## tetragonal ZrNi$_{9}$Sn$_{2}$ (space group P4/mmm)
r2SCAN results
spectral extent of optical hyperbolicity: 0.00 eV
average interband ε₂ between 800 and 2500 nm: 55